First-principles data

Task: estimate the hybrid DFT (HSE06) result for Cd4MgZnSe5Te in Cm (-3% biaxial strain in the (001) plane, other dimensions held).
Answer: calculated band gap 1.76 eV

Q: What does DFT (PBEsol) give for the Mg-Pd-In compound Mg6PdIn2 in P-62m, no. 189 (remark: without LO-TO splitting)?
A: The highest zone-center phonon is 250 cm⁻¹.

Task: estimate the PET-OMAD-S (machine-learned potential) result for rock-salt lanthanum monoselenide in Fm-3m, no. 225.
Answer: shear modulus (Hill average) 18.89 GPa, Young's modulus (Hill average) 52.79 GPa, elastic constant C11 181.2 GPa, elastic constant C12 37.68 GPa, elastic constant C44 4.12 GPa and Poisson's ratio (Hill average) 0.397

Task: estimate the TM result for BP (boron monophosphide) in P63/mmc, no. 194.
Answer: density of states within about 0.2 eV of the Fermi level 0.251 states/eV per atom, mean Fermi velocity 10.60 10⁵ m/s and energy relative to the zinc blende structure 1099 meV/atom

Task: estimate the HSE12s result for Cu7Ge in Fm-3m.
Answer: volume 12.4 Å³ per atom

Task: estimate the DFT (PBEsol) result for potassium rubidium palladium oxide (KRbPdO2) in C2/m, no. 12.
Answer: static dielectric constant 10.0

Task: estimate the DFT (r2SCAN) result for magnesium zinc sulfide (MgZnS2) in P3m1, no. 156 ((0001) biaxial strain, ε = -1.2%).
Answer: strain normal to the (0001) plane 0.874 %

Q: What does PET-OMAD-S (machine-learned potential) give for Cd4SSe2Te in P-4m2, no. 115?
A: The formation energy is -0.52 eV per atom.

Task: estimate the DFT (PBEsol) result for Mg2Cu6C in Fm-3m.
Answer: lowest optical phonon at the zone centre (negative if imaginary) 89.24 cm⁻¹, electron-phonon coupling constant λ 0.596 and electrons' mean free path at 300 K 5.398 nm

Q: What does PET-OMat-S (machine-learned potential) give for tantalum titanium nitride (Ta3TiN2) in P3m1, no. 156?
A: The elastic constant C44 is 88.52 GPa, the Poisson's ratio (Hill average) is 0.332, the longitudinal speed of sound in a polycrystal is 5.256 km/s, the transverse speed of sound in a polycrystal is 2.636 km/s and the elastic Debye temperature is 372.2 K.

Task: estimate the hybrid DFT (HSE06) result for the W-Al compound W3Al2 in P4/mbm, no. 127.
Answer: calculated band gap 0.00 eV

Task: estimate the BEEF-vdW result for KGeSb in P3m1, no. 156.
Answer: shear modulus (Hill average) 14.69 GPa, Young's modulus (Hill average) 36.60 GPa, elastic constant C11 53.14 GPa, elastic constant C12 12.61 GPa, elastic constant C13 13.77 GPa and elastic constant C33 33.77 GPa